1. Mg1 O1, palladium interstitial (Pd_i), chemical potentials referenced to the elemental phases: r2SCAN with HSE06 band edges (remark: a lower state may be missing; not checked against measurements) ΔHf (EF = E_VBM + Eg/2) 9.70 eV, thermodynamically stable charge state at EF = E_VBM + Eg/2 0.00 e
2. a 6-atom W cluster on Pt(111), lowest heaped or upright form: r2SCAN+rVV10 (remark: the program warned about an electronic state) r_min(W-W) within the cluster 2.46 Å, d_min(Pt_surf) 2.49 Å, sum of the Bader charges of the cluster atoms 2.85 e, Hirshfeld-partitioned net spin moment on the supported cluster 0.0 μB, binding energy of the cluster to the surface, relative to the free cluster in the same frozen geometry (positive if bound) 18.99 eV
3. SiF2(OH)3⁻ (aq), trigonal bipyramid, spin singlet: B3LYP-D4/C-PCM with no outer waters harmonic wavenumber of the highest-frequency mode 3822 1/cm
4. a-InGaZnO (In:Ga:Zn = 1:1:2), Zn atom (neighbours O at 2.02, 2.10, 2.15 and 2.27 Å; H at 1.69 Å; nearest metal In at 3.01 Å; 1.69 Å from the defect) at an O vacancy holding two H (charge 0; as two H on metals; the missing O was bonded to 1 In and 3 Zn; nearest metals Zn at 1.8 Å, In at 2.1 Å, Zn at 2.1 Å, Zn at 2.6 Å and Zn at 3.5 Å): r2SCAN (remark: not checked against measurements; a learned potential made the glass; with the core hole its sign may differ) initial-state contribution to the Zn 1s binding energy shift from the average over Zn atoms in the defect-free film 0.45 eV, defect-induced initial-state shift in the Zn 1s binding energy of the same atom 0.38 eV
5. gas-phase ligand-exchange reaction WF6 + AlH(CH3)2 → WHF5 + Al(CH3)2F: ωB97X-D3(BJ) entropy of reaction at 298 K and 1 bar 40.2 J/(mol K), zero-point vibrational energy contribution to the heat of reaction 3.7 kJ mol⁻¹
6. a-InGaZnO (In:Ga:Zn = 2:3:1), O atom (bonded to 3 Ga at 1.85 to 1.93 Å), defect-free quenched configuration #2: r2SCAN (remark: such values missed their lab check; a learned potential made the glass) nuclear quadrupole coupling constant C_Q of ¹⁷O 4.77 MHz, quadrupole asymmetry parameter η 0.68
7. HfO2(001) (monoclinic, hydroxylated, 7.6 bridging OH/nm²), band of the rock of CH3 bonded to Si (mixed with the antisymmetric Si-C stretch of CH3 bonded to Si; the 3rd highest in wavenumber of 3 such; 2 modes per cell) at the reacting site after the step O-H* + SiMe3(NMe2) → O-SiMe3* + HNMe2, in-plane cell area of 1.1 nm²: rev-vdW-DF2 (remark: not checked against measurements; the product may have lower forms) absolute IR intensity A per cell (E-field perpendicular to the surface) 0.4 km/mol
8. Si, vanadium interstitial, charge 0, spin 5/2, about Td symmetry, nucleus: Si with 4 Si at 2.35 to 2.40 Å and 1 V at 2.72 Å, 2.72 Å from the atom with the most spin, mean of 6 alike: DD-PBE0 on HSE06 geometries (remark: the ground state is unsure) net spin within the atom's Voronoi cell 0.095 electrons
9. low-density a-InGaZnO4 model with ρ = 5.24 g·cm⁻³, In atom (neighbours O at 2.03, 2.17, 2.25 and 2.33 Å; nearest metal In at 2.99 Å; 2.25 Å from the defect) with the most spin in its sphere at an O vacancy holding one H (charge 0; as H on metal; the missing O was bonded to 2 In and 2 Zn; nearest metals In at 1.8 Å, In at 2.2 Å, Zn at 2.3 Å, Zn at 2.5 Å and Ga at 4.0 Å): HSE06 on r2SCAN geometries (remark: not checked against measurements; a learned potential made the glass; this method's Ga and In couplings were 30 to 70% too small in two measured radicals; the isotropic part lacks core polarization; this form is never the stable one in HSE06) ¹¹⁵In Fermi contact hyperfine coupling 4320 MHz, principal ¹¹⁵In hyperfine coupling constant of least magnitude 4242 MHz, principal ¹¹⁵In hyperfine coupling constant of intermediate magnitude 4249 MHz, largest-magnitude principal value of the ¹¹⁵In hyperfine tensor 4468 MHz
10. gas-phase dissociative ionization e⁻ + ZrCpBr → ZrCp + Br⁺ + 2 e⁻: B2GP-PLYP-D3(BJ)//ωB97X-D3(BJ) (remark: not checked against measurements; a ground state's spin is unsure) 0 K thermochemical threshold energy 16.82 eV
11. formation of Al(CH3CH(CH2)CH3)2* and I* from Al(CH3CH(CH2)CH3)2I* on the Al3Ti(110) slab terminated by Al atoms: rev-vdW-DF2 (remark: this method missed its lab check; no saddle, as the path falls straight to the products; further bonds break past the saddle; the top lies below the separated reactants or products) top of the proposed energy profile, referenced to the adsorbed reactant -0.08 eV, energy of the highest point on the proposed path relative to the gas-phase reactant -1.56 eV
12. an adlayer of NH3 on Si-terminated ZrSi2(021) (axes c < a < b), 0.92 nm² cell: harmonic free energies on optB88-vdW//rev-vdW-DF2 (remark: not checked against measurements; rough, and ignores reactions) thermodynamic equilibrium coverage (T = 200 °C, p = 10 Pa NH3) 0.0 per nm², thermodynamic equilibrium coverage (T = 300 °C, p = 10 Pa NH3) 0.0 per nm², thermodynamic equilibrium coverage (T = 400 °C, p = 10 Pa NH3) 0.0 per nm²
13. gaseous NiCpH, name: (cyclopentadienyl)hydridonickel: PBE0-D3(BJ)//ωB97X-D3(BJ) (remark: the singlet is spin-contaminated, so the true gap is probably about twice this) relative electronic energy of the singlet (triplet = 0) 0.41 eV
14. Rh [Fm-3m], in shear on (110) along [001], other stresses relaxed: r2SCAN (remark: run without spin, though a magnetic state lies lower at the highest stress) normal strain εn across the shear plane at γ = 1.4% 0.0 %, normal strain εn across the shear plane at γ = 3.5% 0.0 %, normal strain εn across the shear plane at γ = 7% 0.2 %, normal strain εn across the shear plane at γ = 10.5% 0.5 %
15. gaseous TaMe5⁻, doublet, anion of: pentamethyltantalum: ωB97X-D3(BJ) shortest center-to-ligand Ta-C distance 2.196 Å, center-to-ligand d_max(Ta–C) 2.262 Å, smallest carbon–tantalum–carbon angle 81 deg, largest C–Ta–C bond angle 150 deg
16. tetragonal (P42/nmc) HfO2 with Ba on 3.12% of the cation sites and Nb on 6.25% of the cation sites, stress-free, one quasi-random Hf29Nb2BaO64 cell: r2SCAN (remark: not checked against measurements; the tetragonal cell is distorted, and is tetragonal only on average) short lattice constant of the pseudocubic cell 5.101 Å, intermediate axis length of the pseudocubic unit cell 5.102 Å, longest cell edge in the pseudocubic setting 5.192 Å
17. reactant complex of the gas-phase protolysis CuCl + HN(CH3)2 → Cu(N(CH3)2) + HCl, calculated as a singlet: PBE0-D3(BJ)//ωB97X-D3(BJ) (remark: not checked against measurements) H − H(separated reactants) at 298 K -171.2 kJ mol⁻¹
18. threefold-coordinated Si atom with one dangling bond and three Si neighbours, near the interface between Al2O3 and Si(001), 0.9 Å into the Si from interface 1, the upper (001) face of Si against Al2O3, total charge 0, reaction: Si• + NH3 → Si-NH2 + H: r2SCAN (remark: one path at one site in one model; the bonds that change differ from those named; the released atom ends up bonded, not free; only H's modes are counted; not checked against measurements) zero-point energy contribution to the forward reaction barrier for hydrogen (¹H) -0.239 eV, change in forward barrier height due to zero-point energy, deuterated -0.169 eV, ZPE correction to the reverse activation energy (H) -0.126 eV, ΔZPE‡_rev (D) -0.089 eV, ZPE(final state) − ZPE(initial state), H isotope -0.113 eV, ΔE_ZPE (reaction, D) -0.080 eV
19. Ni3 Si1 [Pm-3m]: RPBE + Boltzmann transport (remark: the same calculation in r2SCAN missed its lab check) λ_mfp at 295 K, from ρλ/ρe-ph 6.33 nm, current-weighted electron mean free path at 295 K 10.2 nm
20. extra O atom at an interstitial site inside free-standing monolayer BiOCl: rev-vdW-DF2 (remark: a further charge may be stable) equilibrium charge state at midgap 0.00 e
21. otherwise H-terminated 4H-SiC(000-1) with bilayer steps, reaction SiH3* + H* → SiH2* + H2(g) (elimination from an adsorbed fragment; the group's H leaves with the other site's H) at two neighbouring atoms of a step's edge (Si-SiH3 and Si-H), A = 2.62 nm² per surface cell: RPBE//r2SCAN+rVV10 (remark: not checked against measurements) activation energy Ea 2.99 eV, Eb,rev referenced to the adsorbed products 1.82 eV
22. m-ZrO2, chromium-on-zirconium substitution (CrZr), most favourable atomic arrangement for each defect charge: HSE06 (remark: the supercell may bias an open shell's anisotropy; not checked against measurements) ΔEf (q = -2, EF = E_VBM) at a hydrostatic volume change ΔV/V0 = -1.5% 68 meV, ΔEf (q = -2, EF = E_VBM) at a hydrostatic volume change ΔV/V0 = +1.5% -54 meV, change in defect formation energy at -2% biaxial strain in the (001) plane for charge state -2, with the Fermi level at the VBM 404 meV, change in defect formation energy at +2% biaxial strain in the (001) plane for charge state -2, with the Fermi level at the VBM -290 meV, ΔEf (q = -2, EF = E_VBM) at -1% strain under uniaxial stress along [100] 73 meV, ΔEf (q = -2, EF = E_VBM) at +1% strain under uniaxial stress along [100] -78 meV
23. a shorted capacitor of polar (Pca21) Hf0.5Zr0.5O2 (001) between Mo(110) electrodes, 8 cation planes thick, ordered alloy, bcc Mo strained to fit the film, abrupt single-domain model, polarization counted from cubic fluorite, with 1/2 F added for each outermost cation at its top interface, at the top electrode: LDA on r2SCAN+rVV10 geometries (remark: the same calculation in r2SCAN+rVV10 missed its lab check; includes any change in the interface's bonding) n-type Schottky barrier for P away from the electrode relative to P toward it -0.33 eV
24. bare C54-TiSi2(001), F atom (bonded to Si and Ti of the surface; one of 2 alike) of reacted octafluorocyclobutane (split into F (on Ti), C4F5 (on Ti) and 2 × F (on Si and Ti)), coverage 0.64 per nm²: PBEsol ΔSCF on r2SCAN+rVV10 geometries (remark: not checked against measurements; the thin slab distorts; the surface is metastable, as it has a lower form; other products may be lower) F 1s core-level shift (CLS) from F bound to C in gas-phase C4F8 after conversion to the vacuum scale by adding the adsorbate-free surface's work function -5.65 eV